The (10-10) surface of NaNbO2 (P63/mmc) was studied in r²SCAN, where its surface energy γ equals 1.62 J/m².
Within r²SCAN, the (11-20) surface of YNi4Ga6 (P-6m2) (no spin) is found to have an electron work function of 4.35 eV.
Within r2SCAN+rVV10, Sr3Sc4O9 (R32) is found to have an elastic shear modulus of 65 GPa and an elastic modulus (E) of 168 GPa.
perovskite SrBiO3 was studied in HSE06, where its calculated E_g equals 1.19 eV.